LiNa₃K₄S₂Se₂ (Fmm2); r²SCAN; mean electron effective mass 0.30 electron masses
AlSc₄AgSe₈ (P4̄2m); GGA-PBEsol (remark: without LO-TO splitting); highest zone-center phonon frequency 351 cm⁻¹
NaCl-type RaSe; GGA-PBEsol; mean electronic relative permittivity 5.338; long-wavelength refractive index (mean over directions) 2.310; birefringence (extraordinary less ordinary index) 0.000
B4PAs2Sb (Pmm2), +1% biaxial strain in the (100) plane; ωB97X; computed band gap 5.88 eV